Simulation summary

ωB97M-V//ωB97X-D3(BJ) gives the gas-phase reaction HfI4 + Si(OCH3)(OSiH3)3 → Hf(OSi(OSiH3)3)I3 + CH3I (second reactant: a molecular model of a methoxy group; surface modeled: silica) (remark: not checked against measurements; another of the model's groups binds in the highest saddle, which may lie too low) a Δ‡H at 298 K (singlet PES, referenced to separated reactants) of 108.9 kJ mol⁻¹.